First-principles data

At the TASK level, an As dangling bond (backed by one As, one Ga and one In) with S in place of the As near the interface of Al₂O₃ on As-terminated In₀.₅Ga₀.₅As(001) (1.3 Å into the In0.5Ga0.5As from interface 2, the lower As-terminated (001) face of In0.5Ga0.5As against Al2O3) (remark: one site in one model; the same calculation in HSE06 missed its lab check) shows a trap energy ET − EV for the 0/-2 transition, with respect to the In₀.₅Ga₀.₅As valence band of 0.46 eV.

According to TASK, In_P near the pseudomorphic In₀.₅Ga₀.₅As/InP(001) heterointerface (2.1 Å into the InP from interface 1, at a site bonded to 4 In) (remark: one site in one model; one charge is only metastable; the same calculation in HSE06 missed its lab check) has a trap energy ET − EV for the +2/+1 transition, with respect to the In₀.₅Ga₀.₅As valence band of -0.26 eV and a trap energy ET − EV for the -1/-2 transition, with respect to the In₀.₅Ga₀.₅As valence band of 0.89 eV.